compound	space group	case	functional	remark	result	experiment
TlSbO2	P21/m	-	r2SCAN+rVV10	-	signed distance to the hull of all other phases (positive above) 15 meV atom⁻¹	-
vanadium gallium germanide V4GaGe3	I4/mcm	-	LDA	-	V/N 13.3 Å³ per atom	-
palladium rhodium telluride PdRhTe2	P-3m1	-	r²SCAN	-	net magnetization 0.00 μ_B/atom	-
lithium gadolinium copper arsenide LiGdCu2As2	P-3m1	-	r²SCAN	-	volumetric mass density 7.37 g cm⁻³; signed distance to the hull of all other phases (positive above) -12 meV atom⁻¹; cohesion energy 4.00 eV/atom; density of states at the Fermi energy 0.04 per eV per atom	-
Ra3ScPo2S3	P63/mcm	(10-10) surface	r2SCAN+rVV10	-	surface energy 0.46 J/m²	-
structure no. 278509 of silicon incorporating 3 silver and 1 hydrogen with no host atoms removed	-	-	our DFT code (PBEsol)	-	energy change from the start -0.31 eV	-
oxygen-bridged dimer H3C–Si–O–Si(NH)–H at an applied strain of −1%	-	-	GGA-PBE	-	strain plus steric repulsion energy 1.24 eV per dimer	-
Ba2Si	Pnma	(100) surface	GGA-PBE	-	surface energy 0.47 J/m²	-
calcium ruthenium arsenide CaRu2As2	I4/mmm	-	r2SCAN+rVV10	-	V/N 17.9 Å³ per atom	-
Au on Pd(100) (substrate temperature 330 K, deposition rate 0.01 ML/s)	-	-	VASP (PBE)	-	terrace diffusion barrier E_d 0.601 eV; downward interlayer diffusion barrier 0.497 eV; log10 of the number of islands per cm² 12.42; uncoated seed fraction at a nominal thickness of 1 ML 1.60 %; fraction of atoms that exchange places with seed atoms 0.0 %	-
CH4 on Ca in MgO(001) at +2% strain	-	-	CCSD(T) embedded in MP2 and periodic PBE-D3	-	binding energy 0.166 eV	-
Ba-Pd-Ga compound BaPd3Ga2	P6/mmm	-	r²SCAN	-	volumetric mass density 8.56 g cm⁻³; signed distance to the hull of all other phases (positive above) -53 meV atom⁻¹; cohesion energy 4.11 eV/atom; density of states at the Fermi energy 0.22 per eV per atom	-
SrPd5	P6/mmm	-	r²SCAN	-	shear modulus of elasticity 49 GPa; Young's modulus 130 GPa	-
scheelite-type HfSiO4	I41/a	-	r2SCAN+rVV10	-	formation energy per atom -3.45 eV/atom	HfSiO4 (hafnon (zircon structure), I41/amd): formation enthalpy = -2050.6 kJ/mol (298 K, drop solution calorimetry)
CH3/Ge(111) under +0.5% strain	-	-	our DFT code (r2SCAN)	-	ionisation potential 3.55 eV	-
lanthanum copper hafnium sulfide La3CuHfS7	P63	-	r²SCAN	-	bulk modulus 38 GPa	-
neodymium ruthenium silicide NdRuSi3	I4mm	-	r²SCAN	4f moments left out	net magnetization 0.00 μ_B/atom	-
AlSb on AlGa3Sb4 at +0.9% strain, cation first	-	-	GGA-PBEsol	-	barrier strain magnitude 0.335 %	-
ReO(PO4)	P4/n	-	r²SCAN	-	volumetric mass density 6.00 g cm⁻³; signed distance to the hull of all other phases (positive above) 148 meV atom⁻¹; cohesion energy 5.45 eV/atom	-
cerium actinium oxide Ce2Ac2O7	Fd-3m	-	r²SCAN	-	formation energy per atom -3.69 eV/atom	-
NaSb2F7	C2	-	r²SCAN	-	V/N 16.2 Å³ per atom	-
Ga-doped Ge (10^20.42 cm⁻³) grown at 900 °C	-	-	VASP (PBEsol with hybrid band edges)	-	log10 of the hole concentration in cm⁻³ 20.42; log10 concentration at the solubility limit (at./cm³) 20.67; chemical-potential supersaturation -0.199 eV	-
B19 TiPt(100) surface	Pmma	-	r2SCAN+rVV10	-	surface energy 2.29 J/m²	-
Li2Al2Si3O10	P-1	-	r²SCAN	-	net magnetization 0.00 μ_B/atom	-